Relaxed structures from a DFT study of O on As's site at the As core of the Frank partial of vacancy type in GaAs (F-43m)

They can include metastable forms and reference structures, such as a clean host or a free molecule. Learned potentials proposed many of the starting structures, and made any amorphous part.

The defect in the dipole's cell (As307Ga308O, charge +1), relaxed in r2SCAN:
616
Lattice="21.3215 -21.2769 -1.8854 20.0624 21.2769 1.9412 0 0 16.0337" pbc="T T T"
As 23.963 -11.871 0.049
Ga 26.281 -11.037 0.026
As 26.291 -8.582 0.031
Ga 28.543 -7.624 0.007
As 33.07 -7.466 0.027
Ga 7.885 -6.603 0.046
Ga 35.274 -6.27 0.049
As 28.519 -5.215 0.022
Ga 24.016 -4.544 0.038
As 7.954 -4.12 0.037
Ga 30.562 -3.889 0.033
As 35.281 -3.742 0.048
Ga 10.325 -3.547 0
Ga 3.352 -2.952 0.034
As 24.113 -2.11 0.036
Ga 29.553 -1.703 0.035
Ga 26.377 -1.227 0.019
As 3.491 -0.467 0.045
As 37.708 -0.358 0.049
As 19.097 -18.342 0.092
Ga 21.481 -17.577 0.094
As 21.573 -15.115 0.072
Ga 23.927 -14.333 0.059
Ga 16.94 -14.097 0.077
As 16.997 -11.631 0.07
Ga 19.344 -10.948 0.064
Ga 12.428 -10.395 0.08
As 19.38 -8.499 0.061
As 12.448 -7.937 0.094
Ga 21.703 -7.754 0.05
Ga 14.817 -7.389 0.059
As 21.715 -5.309 0.05
As 14.859 -4.954 0.061
Ga 17.21 -4.342 0.065
Ga 37.639 -2.855 0.055
As 17.279 -1.926 0.079
Ga 19.588 -1.18 0.065
Ga 12.818 -0.559 0.206
Ga 14.917 2.014 0.272
O 13.254 1.184 1.03
Ga 9.442 7.57 1.767
As 7.33 6.2 1.933
As 14.088 7.65 1.919
As 9.524 10.024 1.864
As 16.307 11.017 1.947
Ga 11.682 11.324 1.906
Ga 27.442 -14.281 2.038
As 27.466 -11.786 2.04
Ga 29.688 -10.644 2.017
As 29.766 -8.179 2.032
Ga 25.151 -7.766 2.038
Ga 31.897 -6.798 2.039
As 25.156 -5.316 2.04
Ga 27.417 -4.392 2.025
As 31.894 -4.287 2.039
As 4.511 -3.824 2.034
Ga 6.898 -3.146 2.037
Ga 34.057 -2.942 2.046
As 27.736 -1.96 2.029
Ga 23.011 -1.249 2.046
As 7.161 -0.63 2.03
As 34.065 -0.31 2.041
Ga 4.795 0.327 2.025
Ga 31.874 0.994 2.03
As 22.997 1.179 2.043
Ga 25.305 1.955 2.03
As 4.937 2.828 2.004
As 32.153 3.479 2.021
Ga 7.321 3.639 1.995
Ga 34.537 4.033 2.024
As 25.303 4.363 2.022
As 18.553 4.517 2.044
Ga 27.648 4.933 2.02
Ga 20.84 5.309 2.02
As 34.646 6.522 2.013
As 27.724 7.368 2.005
As 20.849 7.745 1.991
Ga 30.102 7.872 2.009
Ga 23.165 8.49 1.995
Ga 16.337 8.577 1.96
As 30.123 10.332 2.001
As 23.195 10.934 1.982
Ga 25.536 11.624 1.989
Ga 18.613 11.861 1.962
As 25.58 14.077 1.981
As 18.638 14.317 1.954
Ga 20.978 15.104 1.967
As 21.045 17.564 1.96
As 22.669 -18.405 2.104
Ga 17.93 -17.489 2.095
As 25.105 -15.142 2.068
As 18.055 -15.009 2.082
Ga 20.415 -14.276 2.078
As 20.474 -11.813 2.068
As 13.544 -11.328 2.073
Ga 22.809 -11.043 2.056
Ga 15.896 -10.711 2.075
As 22.841 -8.586 2.052
As 15.923 -8.258 2.078
As 8.961 -7.55 2.058
Ga 18.273 -7.626 2.068
Ga 11.31 -6.958 2.07
As 18.306 -5.19 2.073
As 11.332 -4.466 2.086
Ga 20.619 -4.457 2.059
Ga 13.739 -4.147 2.073
As 20.706 -2.02 2.063
As 13.772 -1.75 2.121
Ga 16.147 -1.117 2.086
Ga 38.946 0.454 2.052
As 16.331 1.269 2.076
Ga 18.58 2.095 2.052
Ga 14.005 5.268 2.161
As 11.571 4.786 2.503
As 12.817 1.558 2.951
As 10.827 6.902 3.64
Ga 15.065 2.085 3.948
Ga 12.89 8.277 3.899
As 12.888 10.706 3.919
Ga 15.13 11.764 3.949
As 15.149 14.242 3.941
As 17.502 17.594 3.948
Ga 26.268 -11.038 4.045
As 26.282 -8.58 4.045
Ga 28.518 -7.591 4.025
As 33.078 -7.484 4.041
As 28.505 -5.192 4.036
Ga 24.019 -4.545 4.048
Ga 30.561 -3.886 4.04
As 35.282 -3.745 4.048
Ga 3.353 -2.956 4.03
Ga 29.553 -1.701 4.019
Ga 26.38 -1.231 4.044
As 3.494 -0.471 4.005
Ga 1.153 0.398 3.999
As 30.535 0.5 4.039
Ga 35.356 0.513 4.037
As 26.403 1.151 4.045
Ga 21.872 2.02 4.05
As 8.468 2.629 4.025
As 35.611 3.047 4.033
Ga 3.732 3.66 3.998
As 28.735 4.122 4.044
As 21.915 4.454 4.037
Ga 31.122 4.484 4.038
Ga 24.224 5.197 4.042
Ga 17.457 5.346 4.045
As 31.208 6.944 4.018
Ga 33.571 7.486 4.021
As 24.272 7.628 4
As 17.443 7.775 3.981
Ga 26.612 8.285 3.988
Ga 19.74 8.587 3.996
As 26.643 10.721 3.988
As 19.752 11.034 3.973
Ga 29.016 11.262 4.001
Ga 22.079 11.802 3.983
As 22.125 14.258 3.973
Ga 24.478 14.979 3.986
Ga 17.467 15.125 3.955
Ga 19.87 18.399 3.959
As 19.965 20.876 3.95
As 19.1 -18.344 4.104
Ga 21.485 -17.582 4.109
As 21.571 -15.118 4.086
Ga 23.924 -14.338 4.076
Ga 16.937 -14.103 4.084
As 23.955 -11.875 4.063
As 16.996 -11.636 4.077
Ga 19.343 -10.95 4.073
Ga 12.435 -10.383 4.063
As 19.381 -8.5 4.071
As 12.45 -7.926 4.051
Ga 21.704 -7.756 4.059
Ga 14.815 -7.365 4.091
Ga 7.868 -6.611 4.063
Ga 35.277 -6.274 4.056
As 21.718 -5.311 4.062
As 14.847 -4.925 4.107
Ga 17.203 -4.336 4.082
As 7.919 -4.131 4.066
Ga 37.638 -2.854 4.063
As 24.115 -2.112 4.053
As 17.275 -1.92 4.086
Ga 19.584 -1.172 4.06
Ga 12.746 -0.656 4.074
As 37.707 -0.357 4.055
As 19.573 1.259 4.095
As 15.205 4.477 4.079
Ga 10.288 -3.592 4.181
Ga 8.24 0.111 4.152
Ga 10.863 3.236 4.189
As 10.389 -1.15 4.795
Ga 28.615 1.831 4.801
Ga 9.571 7.296 5.809
As 9.604 9.847 5.836
As 7.339 6.154 5.902
As 13.991 7.493 5.919
Ga 11.688 11.294 5.927
Ga 27.481 -14.308 6.048
As 27.483 -11.805 6.034
Ga 29.716 -10.682 5.954
As 29.777 -8.204 6.001
Ga 31.896 -6.797 6.037
Ga 27.416 -4.383 6.044
As 31.894 -4.283 6.044
As 4.469 -3.845 6.044
As 27.754 -1.955 6.045
As 34.125 -0.341 6.05
Ga 4.657 0.341 6.035
Ga 31.934 0.872 6.04
Ga 25.228 1.916 6.039
As 4.936 2.824 6.003
As 32.15 3.415 6.031
Ga 7.345 3.619 6.029
Ga 34.522 4.024 6.036
As 25.342 4.345 6.029
Ga 13.901 5.038 6.036
Ga 27.671 5.068 6.025
Ga 20.814 5.296 6.045
As 34.643 6.514 6.028
As 27.709 7.466 6.012
As 20.859 7.737 5.998
Ga 30.104 7.892 6.016
Ga 16.246 8.502 5.972
Ga 23.172 8.488 6.003
As 30.13 10.348 6.009
As 23.193 10.93 5.99
As 16.282 10.966 5.956
Ga 25.537 11.599 5.998
Ga 18.591 11.838 5.973
As 25.571 14.055 5.992
As 18.628 14.301 5.962
Ga 20.97 15.096 5.973
As 21.043 17.559 5.963
As 22.685 -18.406 6.117
Ga 17.928 -17.488 6.103
As 25.127 -15.146 6.075
As 18.051 -15.007 6.092
Ga 20.41 -14.275 6.087
As 20.472 -11.812 6.078
As 13.532 -11.306 6.082
Ga 22.805 -11.04 6.067
Ga 15.893 -10.724 6.082
As 22.839 -8.583 6.064
As 15.923 -8.277 6.082
Ga 25.148 -7.761 6.05
As 8.974 -7.557 6.064
Ga 18.27 -7.63 6.078
Ga 11.358 -7.073 6.079
As 25.156 -5.311 6.053
As 18.298 -5.197 6.083
As 11.409 -4.639 6.086
Ga 20.611 -4.461 6.067
Ga 13.735 -3.965 6.09
Ga 6.834 -3.162 6.067
Ga 34.073 -2.96 6.054
As 20.676 -2.027 6.072
As 13.845 -1.501 6.114
Ga 22.986 -1.259 6.056
Ga 16.21 -1.029 6.089
As 6.918 -0.632 6.088
Ga 38.955 0.451 6.062
As 22.949 1.169 6.051
As 16.036 1.371 6.104
Ga 18.379 2.113 6.069
As 18.511 4.536 6.075
As 12.148 3.305 6.211
As 10.381 -1.165 7.329
Ga 28.614 1.834 7.275
As 10.762 6.729 7.823
Ga 12.835 8.159 7.927
As 12.882 10.628 7.927
As 15.144 14.23 7.949
Ga 26.281 -11.039 8.041
As 26.291 -8.583 8.046
Ga 28.541 -7.623 8.019
As 33.076 -7.481 8.043
As 28.519 -5.214 8.035
Ga 30.562 -3.888 8.049
Ga 10.278 -3.598 7.988
Ga 26.376 -1.225 8.038
Ga 8.324 0.197 7.968
Ga 1.157 0.398 8.039
As 30.532 0.501 8.039
As 26.4 1.156 8.034
As 19.561 1.262 8.044
As 8.57 2.794 8.039
As 35.611 3.044 8.04
Ga 3.759 3.656 8.011
As 28.732 4.129 8.013
As 21.922 4.453 8.043
Ga 31.121 4.486 8.019
Ga 24.227 5.195 8.016
As 31.206 6.946 8.019
Ga 33.566 7.502 8.026
As 24.269 7.626 8.014
As 17.44 7.775 7.979
Ga 26.609 8.281 8.034
Ga 19.738 8.582 7.99
As 26.639 10.716 8.014
As 19.748 11.028 7.98
Ga 29.01 11.26 8.011
Ga 15.112 11.741 7.954
Ga 22.073 11.793 7.99
As 22.111 14.248 7.981
Ga 24.46 14.962 7.989
Ga 17.464 15.121 7.963
As 17.505 17.594 7.956
Ga 19.878 18.401 7.967
As 19.991 20.879 7.96
As 19.1 -18.344 8.108
Ga 21.484 -17.579 8.111
As 21.574 -15.117 8.089
Ga 23.929 -14.335 8.075
Ga 16.938 -14.096 8.095
As 23.963 -11.873 8.065
As 16.995 -11.629 8.09
Ga 19.342 -10.948 8.082
Ga 12.426 -10.387 8.098
As 19.379 -8.499 8.081
As 12.441 -7.927 8.112
Ga 21.701 -7.753 8.069
Ga 14.808 -7.367 8.073
Ga 7.865 -6.628 8.064
Ga 35.276 -6.277 8.066
As 21.713 -5.308 8.071
As 14.839 -4.927 8.069
Ga 24.014 -4.542 8.057
Ga 17.193 -4.325 8.082
As 7.916 -4.156 8.054
As 35.283 -3.747 8.065
Ga 3.354 -2.954 8.051
Ga 37.64 -2.857 8.073
As 24.112 -2.108 8.056
As 17.252 -1.906 8.102
Ga 29.554 -1.703 8.051
Ga 19.567 -1.169 8.082
Ga 12.688 -0.58 8.113
As 3.498 -0.469 8.067
As 37.708 -0.36 8.068
Ga 35.357 0.51 8.062
Ga 21.863 2.019 8.051
Ga 10.777 4.152 8.141
As 15.077 4.518 8.115
Ga 17.366 5.348 8.073
Ga 14.95 2.119 8.222
As 12.593 1.75 8.93
Ga 9.502 7.507 9.761
As 7.359 6.18 9.946
As 14.092 7.636 9.943
As 9.548 9.977 9.869
Ga 11.691 11.303 9.919
Ga 27.451 -14.287 10.04
As 27.471 -11.79 10.048
Ga 29.695 -10.651 10.007
As 29.768 -8.184 10.035
Ga 31.898 -6.803 10.048
Ga 27.417 -4.391 10.039
As 27.737 -1.96 10.044
Ga 4.816 0.321 10.045
Ga 31.875 0.993 10.047
Ga 25.295 1.956 10.048
As 4.975 2.822 10.026
As 32.153 3.479 10.038
Ga 7.382 3.617 10.039
Ga 34.536 4.034 10.041
As 25.298 4.363 10.041
Ga 27.644 4.934 10.038
Ga 20.815 5.306 10.04
As 34.645 6.524 10.031
As 27.722 7.368 10.023
As 20.841 7.743 10.009
Ga 30.1 7.874 10.026
Ga 23.157 8.483 10.013
Ga 16.334 8.575 9.981
As 30.122 10.334 10.018
As 23.187 10.927 9.999
As 16.307 11.016 9.966
Ga 25.526 11.611 10.007
Ga 18.612 11.862 9.981
As 25.563 14.06 9.997
As 18.638 14.317 9.972
Ga 20.977 15.104 9.984
As 21.046 17.564 9.977
As 22.676 -18.406 10.118
Ga 17.93 -17.49 10.11
As 25.111 -15.145 10.078
As 18.055 -15.01 10.097
Ga 20.415 -14.276 10.093
As 20.474 -11.814 10.084
As 13.541 -11.321 10.091
Ga 22.809 -11.043 10.07
Ga 15.893 -10.701 10.091
As 22.841 -8.586 10.068
As 15.916 -8.245 10.091
Ga 25.151 -7.766 10.052
As 8.958 -7.552 10.076
Ga 18.268 -7.62 10.083
Ga 11.304 -6.94 10.09
As 25.157 -5.316 10.055
As 18.296 -5.183 10.085
Ga 20.612 -4.451 10.075
As 11.316 -4.447 10.104
As 31.895 -4.291 10.052
Ga 13.727 -4.1 10.083
As 4.508 -3.829 10.054
Ga 6.896 -3.157 10.059
Ga 34.058 -2.945 10.062
As 20.696 -2.014 10.075
As 13.71 -1.701 10.093
Ga 23.003 -1.246 10.062
Ga 16.092 -1.076 10.093
As 7.185 -0.646 10.058
As 34.064 -0.311 10.057
Ga 38.948 0.452 10.07
As 22.982 1.182 10.061
As 16.257 1.314 10.096
Ga 18.524 2.097 10.073
As 18.522 4.525 10.057
Ga 13.977 5.246 10.164
As 11.561 4.717 10.597
As 12.741 1.52 11.422
As 10.842 6.867 11.68
Ga 12.893 8.256 11.926
As 12.891 10.689 11.94
Ga 28.52 -7.594 12.031
As 28.507 -5.194 12.047
Ga 29.553 -1.702 12.032
As 3.506 -0.472 12.024
Ga 1.162 0.397 12.016
Ga 15.05 2.106 12.037
As 35.611 3.047 12.049
Ga 3.744 3.655 12.008
As 31.208 6.946 12.035
Ga 33.57 7.491 12.038
As 24.268 7.625 12.019
As 17.436 7.773 12.006
Ga 26.609 8.283 12.006
Ga 19.733 8.584 12.015
As 26.64 10.718 12.005
As 19.747 11.032 11.993
Ga 29.014 11.261 12.02
Ga 15.13 11.757 11.97
Ga 22.074 11.798 12.001
As 15.15 14.236 11.96
As 22.121 14.255 11.991
Ga 24.474 14.974 12.003
Ga 17.467 15.122 11.974
As 17.504 17.592 11.966
Ga 19.872 18.397 11.977
As 19.969 20.875 11.969
As 19.1 -18.344 12.117
Ga 21.484 -17.581 12.12
As 21.573 -15.118 12.099
Ga 23.926 -14.338 12.085
Ga 16.937 -14.101 12.098
As 23.957 -11.875 12.075
As 16.996 -11.634 12.09
Ga 26.27 -11.038 12.053
Ga 19.343 -10.949 12.087
Ga 12.433 -10.375 12.081
As 26.284 -8.58 12.057
As 19.381 -8.499 12.083
As 12.445 -7.914 12.07
Ga 21.704 -7.755 12.074
As 33.076 -7.481 12.055
Ga 14.809 -7.351 12.106
Ga 7.864 -6.618 12.081
Ga 35.276 -6.273 12.072
As 21.717 -5.31 12.073
As 14.835 -4.906 12.117
Ga 24.019 -4.546 12.062
Ga 17.193 -4.327 12.092
As 7.911 -4.139 12.09
Ga 30.561 -3.887 12.052
As 35.282 -3.744 12.065
Ga 3.356 -2.957 12.05
Ga 37.638 -2.855 12.08
As 24.114 -2.112 12.065
As 17.259 -1.908 12.074
Ga 19.572 -1.165 12.07
Ga 26.38 -1.232 12.059
As 37.707 -0.357 12.071
As 30.535 0.5 12.055
Ga 35.356 0.513 12.053
As 26.404 1.15 12.057
As 19.548 1.265 12.111
Ga 21.853 2.021 12.067
As 8.558 2.631 12.077
As 28.736 4.123 12.059
As 15.167 4.494 12.119
As 21.902 4.454 12.054
Ga 31.123 4.485 12.055
Ga 24.214 5.195 12.06
Ga 17.427 5.343 12.068
Ga 10.275 -3.6 12.228
Ga 12.722 -0.77 12.16
Ga 8.257 0.136 12.186
Ga 11.032 3.093 12.354
Ga 28.617 1.832 12.814
As 10.378 -1.169 12.893
Ga 9.537 7.329 13.786
As 9.592 9.87 13.843
As 7.329 6.155 13.913
Ga 11.684 11.299 13.938
As 27.478 -11.798 14.048
Ga 29.707 -10.666 13.964
As 29.773 -8.192 14.015
As 4.939 2.828 14.018
As 32.15 3.415 14.047
Ga 7.353 3.615 14.029
As 25.343 4.345 14.042
Ga 27.672 5.068 14.041
As 34.643 6.515 14.043
As 13.983 7.48 13.96
As 27.71 7.466 14.029
As 20.853 7.731 14.016
Ga 30.105 7.894 14.033
Ga 16.239 8.491 14.001
Ga 23.167 8.484 14.022
As 30.131 10.349 14.027
As 23.189 10.926 14.007
As 16.278 10.957 13.98
Ga 25.534 11.595 14.016
Ga 18.587 11.833 13.993
As 25.567 14.051 14.011
As 18.626 14.297 13.982
Ga 20.969 15.093 13.992
As 21.045 17.557 13.982
As 22.676 -18.404 14.129
Ga 17.929 -17.488 14.118
As 25.12 -15.143 14.088
As 18.053 -15.006 14.106
Ga 20.412 -14.275 14.101
Ga 27.47 -14.299 14.055
As 20.473 -11.811 14.092
As 13.533 -11.306 14.096
Ga 22.807 -11.041 14.081
Ga 15.894 -10.724 14.095
As 22.841 -8.583 14.078
As 15.924 -8.277 14.091
Ga 25.151 -7.763 14.064
As 8.977 -7.554 14.083
Ga 18.271 -7.631 14.089
Ga 11.359 -7.068 14.106
Ga 31.893 -6.79 14.05
As 25.157 -5.313 14.067
As 18.299 -5.197 14.088
As 11.416 -4.63 14.127
Ga 20.612 -4.462 14.078
Ga 27.419 -4.389 14.058
As 31.892 -4.278 14.059
Ga 13.749 -3.986 14.135
As 4.474 -3.842 14.065
Ga 6.841 -3.15 14.09
Ga 34.072 -2.957 14.07
As 20.676 -2.028 14.077
As 27.756 -1.959 14.058
Ga 22.987 -1.26 14.067
Ga 16.234 -1.049 14.1
As 6.936 -0.619 14.118
As 34.125 -0.34 14.065
Ga 4.666 0.345 14.056
Ga 38.955 0.451 14.076
Ga 31.934 0.873 14.056
As 22.953 1.167 14.058
Ga 25.231 1.915 14.05
Ga 18.379 2.106 14.11
Ga 34.522 4.024 14.051
As 18.494 4.527 14.096
Ga 13.866 5.025 14.104
Ga 20.802 5.291 14.065
As 13.876 -1.526 14.184
As 16.031 1.348 14.161
As 12.156 3.311 14.5
Ga 28.615 1.833 15.288
As 10.455 -1.06 15.445
As 10.68 6.854 15.843
Ga 12.822 8.184 15.947
As 12.871 10.645 15.948
Ga 8.323 0.253 16.004
As 26.402 1.154 16.047
Ga 3.744 3.66 16.015
As 28.733 4.128 16.028
Ga 31.122 4.485 16.035
Ga 24.234 5.197 16.03
As 31.207 6.946 16.036
Ga 33.567 7.502 16.042
As 24.273 7.627 16.029
As 17.422 7.728 16.002
Ga 19.722 8.558 16.009
As 26.642 10.718 16.031
As 19.74 11.012 15.998
Ga 29.013 11.262 16.03
Ga 15.108 11.746 15.971
Ga 22.067 11.786 16.008
As 15.142 14.233 15.967
As 22.111 14.244 15.999
Ga 24.461 14.964 16.008
Ga 17.462 15.122 15.98
As 17.504 17.594 15.973
Ga 19.877 18.401 15.983
As 19.991 20.879 15.974
Ga 1.152 0.399 16.052
As 30.533 0.5 16.055
Ga 35.357 0.511 16.078
As 19.592 1.251 16.058
Ga 21.887 2.017 16.064
As 8.566 2.857 16.065
As 35.612 3.045 16.056
As 21.931 4.451 16.054
Ga 17.346 5.284 16.113
Ga 26.612 8.283 16.051
Ga 10.72 4.372 16.152
As 15.034 4.43 16.169
